We ran MACE-MPA-0 (machine-learned potential) on Ti6Cd2C in Fm-3m and found that its volume is 16.3 Å3/atom.